Calculated properties

We ran PET-OMat-S (machine-learned potential) on the Ga$_3$InC$_3$(11$\bar{2}$0) surface (No. 187) (thickness t = 3.4 Å) and found that its surface energy per unit area is 1.02 J/m^2. When the InSc$_3$N$_4$(11$\bar{2}$0) surface (No. 166) (thickness t = 4.8 Å) is calculated with PET-MAD-S 1.6 (machine-learned potential), the surface energy per unit area is 2.91 J/m^2. When the zinc-blende GaSb(110) surface (No. 216) (thickness t = 4.3 Å) is calculated with LDA, the conduction band minimum below the vacuum level is 4.01 eV. In experiments on it, the electron affinity is 4.06 eV (single crystal, (110) face, photoelectric threshold minus gap). When an ultrathin sheet of InSbSeTe$_2$ (No. 160) (2-layer-thick film) is calculated with PBE+D3(BJ), the mean nearest-neighbour (NN) spacing is 2.924 Å, the thickness excluding van der Waals radii is 16.43 Å and the average layer spacing d$_{avg}$ is 9.642 Å. We ran r2SCAN on the Si$_{C}^{0}$ defect in CSi$_5$ (No. 187) (36-atom supercell, C-rich conditions) and found that its E$_f$ is -2.04 eV. We ran r2SCAN on the HfMgN$_2$(110) surface (No. 122) (thickness t = 8.6 Å) (remark: doubtful: it includes the strain energy of another functional's geometry) and found that its surface energy per unit area is 1.97 J/m^2. When ZnMgO$_2$ (No. 156) is calculated with HSEsol, the computed widest gap in the density of states around E$_F$ is 3.408 eV and the computed energy gap between occupied and unoccupied states is 3.408 eV. Experiment gives Mg0.5Zn0.5O (alloy) a band gap of 4.5 eV (film). When the Hf$_{Ti}$ defect in TiSi (No. 65) (1/16 substitution) is calculated with PET-MAD-S 1.6 (machine-learned potential), the energy of substitution is 0.36 eV.